DFT results

formula & space group & system & theory & remark & result \\
\hline
SnP2O3Cl8 (010) surface & No. 2 & top layer Cl, then Cl, Cl and Cl & r²SCAN+rVV10 & - & average surface stress (fxx + fyy)/2 (positive in tension) 0.0 N/m \\
ordered GaSb0.125As0.875 & No. 216 & Cr replacing Ga (Cr(Ga)), site 16e at 0.13 0.13 0.13, in the growth that favours it most & r²SCAN with HSE06 band edges & - & defect formation energy at the valence band maximum (q = 0) 1.19 eV; defect formation energy at the valence band maximum (q = -1) 1.98 eV \\
valentinite (antimony(III) oxide) & - & (110) surface plane, top layer Sb, then O, from the bulk band edges & r²SCAN & - & E_vac − E_VBM 5.30 eV \\
zirconium tetrafluoride (ZrF4) & No. 14 & excess electron self-trapped as a small polaron & r²SCAN & - & self-trapping energy 0.88 eV; level depth from the CBM (E_CBM − E) 2.20 eV; lattice distortion energy 1.32 eV; migration barrier 0.32 eV \\
4H-SiC & P63mc & B on C's site next to Ge on Si's site & HSE & - & binding energy of the complex (positive means attraction) for p-type limit, EF = Ev 0.19 eV; binding energy of the complex (positive means attraction) for EF = Ev + Eg/2 0.16 eV; binding energy of the complex (positive means attraction) for n-type limit, EF = Ec 0.16 eV; binding energy of the complex (positive means attraction) for neutral pair from neutral constituents 0.18 eV \\
GaP & - & B migration by the interstitial mechanism, zinc-blende, charge -1 & HSE & - & three-dimensional diffusion barrier 0.91 eV \\
stannite-type copper zinc germanium sulfide & - & Cu-site vacancy (V(Cu)) & DD-RSH-CAM & - & (−/0) thermodynamic transition level above the valence band edge 0.57 eV; (−/0) thermodynamic transition level below the conduction band edge 1.57 eV \\
HfO2 & Pca21 & Ta on Hf's site next to interstitial H & HSE & - & binding energy of the complex (positive means attraction) for Fermi level at the host's own trapped hole's level -0.15 eV; binding energy of the complex (positive means attraction) for EF = Ev + Eg/2 -0.15 eV; binding energy of the complex (positive means attraction) for neutral pair from neutral constituents 2.48 eV \\
Tl3VSe4 (110) surface & No. 217 & top layer half a plane of Tl, then Se & r²SCAN+rVV10 & - & surface energy γ 0.28 J/m^2 \\
Sr3Al2P4 & No. 15 & hole trapped by its own lattice distortion & r²SCAN & no self-trapped carrier was found & self-trapping energy 0.00 eV \\
AgTaS3 (011) surface & No. 63 & top layer S, then S & r²SCAN & - & shift of the outer S atoms toward the vacuum, relative to the slab midplane -0.10 Å \\
SnGe6Te8 & No. 148 & - & r²SCAN+rVV10 & - & nearest-neighbour Ge–Te distance 2.71 Å; nearest-neighbour Sn–Te distance 2.96 Å \\
rhombohedral yttrium oxyfluoride & - & interstitial Ta atom (Ta(i)) & r²SCAN with HSE06 band edges & further charges may be stable & emission linewidth at room temperature for hole capture by the +2 charge state 0.57 eV \\
CaCo2F6 & P-31m & (10-11) surface, ending in F over F and Co, from the bulk band edges & r²SCAN+U & - & E_vac − E_VBM 6.91 eV \\
scheelite-type zirconium silicate & - & N replacing O (N(O)), in the growth that favours it most & r²SCAN with HSE06 band edges & - & ΔHf (EF = E_VBM + Eg/2) 1.81 eV \\
LuNb6Cl18 (10-14) surface & No. 148 & top layer Cl, then Cl, Cl, Cl, Nb and Cl, from the bulk band edges & HSE & - & E_vac − E_VBM 6.03 eV \\
ordered Mg0.25Cd0.75S (210) surface & No. 215 & top layer Cd (out of MgCd), then half a plane of S, half a plane of Cd and 2 S, from the bulk band edges & HSE & - & E_vac − E_VBM 6.47 eV \\
ZnAlON (010) surface & No. 29 & top layer ZnO, then AlN & r²SCAN & - & computed Eg,surf 2.63 eV \\
Ca5SnTe6 & C2/m & (10-1) surface, ending in Ca5SnTe6 over Ca5SnTe6 & r²SCAN+rVV10 & - & shift of the outer Te atoms toward the vacuum, relative to the slab midplane 0.05 Å; shift of the outer Ca atoms toward the vacuum, relative to the slab midplane -0.12 Å; shift of the outer Sn atoms toward the vacuum, relative to the slab midplane -0.10 Å \\
potassium uranate (K2UO4) & No. 139 & Ba replacing K (Ba(K)), in the growth that favours it most & r²SCAN with HSE06 band edges & - & ΔHf (EF = E_VBM + Eg/2) -0.67 eV \\
LiLa4CuO8 (131) surface & No. 65 & top layer half a plane of O, then 2 La & r²SCAN & - & average surface stress (fxx + fyy)/2 (positive in tension) 0.5 N/m \\
Fe3Co4Ga (101) surface & No. 123 & top layer FeGa, then 2 Co & r²SCAN & - & WF 4.36 eV \\
Bi3InSn2Se8 & C2/m & (010) surface, ending in Bi3InSn2Se8 over Bi3InSn2Se8 & r²SCAN+rVV10 & - & surface energy γ 0.53 J/m^2 \\
Ba2VS4 (010) surface & No. 11 & top layer half a plane of S, then Ba2VS2 and 2 S & r²SCAN+rVV10 & - & surface energy γ 0.46 J/m^2 \\